First-principles data

| Crystal | Space group | Case | Method | Result | expt. |
|---|---|---|---|---|---|
| Ca-Ag-In compound CaAgIn4 | Cmcm, #63 | - | DFT-r2SCAN | ΔHf -0.31 eV atom⁻¹ | - |
| silver zinc gallium selenide (AgZn2GaSe4) | Cm, #8 | - | r2SCAN+rVV10 | magnetic moment 0.00 μB per atom | - |
| cubic double perovskite Ba2ZnWO6 | - | - | AMSET without the carriers' screening of phonons (r2SCAN's bands fitted to HSE06's, with spin-orbit coupling) | μn at 600 K from AMSET 2 cm² V⁻¹ s⁻¹; AMSET-calculated power factor (PF) at 600 K, maximised over electron concentration 3.3 μW/(cm K²); thermoelectric power from AMSET for 10¹⁹ electrons/cm³ at 600 K -500 μV K⁻¹; maximum figure of merit zT under electron doping at 600 K using an assumed lattice thermal conductivity 0.18; AMSET electron mobility along the second-best axis at 600 K 2 cm² V⁻¹ s⁻¹; 1/τ_POP (electrons, pure crystal, 600 K) 568.6 per ps | - |
| copper indium tungsten oxide (CuInW2O8) | C2/c, #15 | - | DFT-r2SCAN | calculated minimum vertical gap between the valence and conduction bands 0.86 eV | - |
| Mn-Fe-Al compound Mn3FeAl4 | P4/mmm, #123 | - | DFT-r2SCAN | magnetic moment 0.07 μB per atom | - |
| La2Ti2O7 | Cmc21 | gap: G0W0, wavelength: 633, pitch: 285, height: 316 | r2SCAN with the gap of G0W0 from r2SCAN, with independent particles | refractive index n of the film at 633 nm 2.19; Im(ñ) of the film at 633 nm 0.00 | - |
| YCuTe2 | P2/m | - | r2SCAN+rVV10 | ΔHf -1.05 eV atom⁻¹ | - |
| lead zirconium titanium oxide (Pb2ZrTiO6) | R3, #146 | - | DFT-r2SCAN | ΔHf -2.61 eV atom⁻¹ | - |
| cinnabar-type HgSe | - | - | r2SCAN's bands fitted to HSE06's (with spin-orbit coupling) | HSE06+SOC band gap of the bands used (negative for band overlap) 1.23 eV | - |
| ordered Mg0.75Zn0.25O | Cm, #8 | - | DFT-r2SCAN | cell volume per atom 11.8 Å^3/atom | - |
| Ca-Cu compound Ca4Cu | C2/m, #12 | - | DFT-r2SCAN | ΔHf 0.00 eV atom⁻¹ | - |
| rubidium scandium selenide (RbSc3Se4) | P63/mmc, #194 | - | DFT-r2SCAN | shear modulus 32 GPa; Young's modulus E 82 GPa | - |
| hexagonal Bi2Ge2Te5 | P-3m1, #164 | - | r2SCAN+rVV10, harmonic | min. optical phonon freq. at Γ (DFT-r2SCAN, neg. if imag.) -53 cm^-1; frequency of the top phonon branch at Γ at the r2SCAN level, ignoring LO-TO splitting 159 cm^-1; r2SCAN frequency of the softest cell-doubling mode (imaginary shown as negative) -43 cm^-1; r2SCAN most negative phonon frequency (0 if no imaginary modes) -53 cm^-1; upper limit of the r2SCAN phonon spectrum 159 cm^-1 | - |
| Zr-Zn-Ga compound Zr4ZnGa3 | Imm2, #44 | - | anisotropic Eliashberg theory in r2SCAN | anisotropic Migdal–Eliashberg critical temperature Tc calculated with r²SCAN 0.9 K | - |
| Ag2BeSiTe4 | I-4 | - | r2SCANh | calculated band-gap energy 1.81 eV | - |
| lanthanum palladium antimonide (LaPd4Sb2) | P42/mnm, #136 | - | DFT-r2SCAN | magnetic moment 0.00 μB per atom | - |
| Dy-Hg compound Dy2Hg3 | P21/m, #11 | (21-1) surface plane | DFT-r2SCAN | γ_surf 0.91 J/m² | - |
| In-Bi compound In5Bi3 | I4/mcm, #140 | - | DFT-r2SCAN | photon-energy span of the hyperbolic band 0.00 eV; C* value in CIELAB colour space 1; L* 93; redness (a*) 0.00; color coordinate b* 1; lowest plasma energy Ep over electric-field directions 3.72 eV | - |
| stannite-type CuZn2InSe4 | - | - | Kwant, on bands from HSE06 with spin-orbit coupling | peak forward tunneling current density 4.03 log₁₀ of A/cm²; tunneling resistance-area product (RA) at zero bias -5.4 log₁₀ of Ω cm²; tunnel current density J_tun at a reverse voltage of 0.3 V 5.4 log₁₀ of A/cm² | - |
| Tl3TaSe4 | I-43m | (100) surface | r2SCAN+rVV10 | γ_surf 0.30 J/m² | - |
| scandium cobalt nickel silicide (ScCoNiSi3) | I4/mmm, #139 | - | phonons alone in PBEsol, at 300 K | electronic mean free path ℓ at room temperature 4.9 nm | - |
| Ni2Co(PO4)2 | P21/c | - | r2SCAN+U | bulk modulus B 111 GPa | - |
| niobium silicide (Nb5Si3) | I4/mcm, #140 | (103) surface plane | DFT-r2SCAN | γ_surf 2.70 J/m² | - |
| Rb2LiAlF6 | Fm-3m | - | DD-RSH-CAM with spin-orbit coupling | calculated band-gap energy 14.24 eV | - |
| lanthanum iridium germanide (LaIrGe) | I41md, #109 | - | DFT-r2SCAN | calculated band-gap energy 0.00 eV | band gap 0 eV (tI12 (LaPtSi), a metal, no gap) |
| V2GaN | P63/mmc | (10-13) surface | DFT-r2SCAN | work function 4.17 eV | - |
| tungsten silicide (W2Si) | I4/mcm, #140 | (101) surface plane | r2SCAN+rVV10 | γ_surf 2.98 J/m² | - |
| Mg-Pd compound MgPd2 | Pnma, #62 | - | r2SCAN+rVV10 | magnetic moment 0.00 μB per atom | - |
| NaGe3SbTe5 | Cm, #8 | - | r2SCAN+rVV10 | ΔHf -0.22 eV atom⁻¹ | - |
| chalcopyrite CdSnP2 | I-42d, #122 | temperature: 300 | Boltzmann equation in r2SCAN+rVV10 | mean κ_lat at room temperature obtained by solving the phonon Boltzmann equation with r2SCAN force constants 16.77 W m⁻¹ K⁻¹; lattice thermal conductivity along the least conductive direction at room temperature (BTE, r2SCAN) 16.71 W m⁻¹ K⁻¹; anisotropy factor κ_lat(max)/κ_lat(min) at room temperature from the BTE with the r2SCAN meta-GGA 1.01; average frequency-normalised phonon broadening at room temperature from r2SCAN including dispersion interactions 0.5 %; off-diagonal fraction κOD/κL at room temperature (BTE, r2SCAN) 0.60 % | thermal conductivity 14 W/(m K) (chalcopyrite, 300 K) |
| ordered Cd0.25Zn0.75S | P-43m, #215 | - | r2SCAN+rVV10 | κ_lat along the a axis at room temperature from the phonon Boltzmann equation in r2SCAN 14.66 W m⁻¹ K⁻¹; κL along b at room temperature (r2SCAN, phonon BTE) 14.66 W m⁻¹ K⁻¹; lattice thermal conductivity κL in the c direction at room temperature from the phonon BTE with the r2SCAN functional 14.66 W m⁻¹ K⁻¹; κ-weighted median phonon MFP (r2SCAN, BTE, 300 K) 202.1 nm; isotropic average of the lattice thermal conductivity tensor at room temperature without isotopic disorder (phonon Boltzmann equation, r2SCAN meta-GGA) 15.47 W m⁻¹ K⁻¹; Γ_4ph/Γ_total of heat-carrying phonons at room temperature (r2SCAN, BTE) 20.8 % | - |
| CsCl-type LaIn | Pm-3m, #221 | - | DFT-r2SCAN | r2SCAN λ⟨ω²⟩ with spin-orbit correction where applied 21 meV²; logarithmic moment ω_log of the Eliashberg spectral function at the r2SCAN level, after any spin-orbit correction 6.1 meV | - |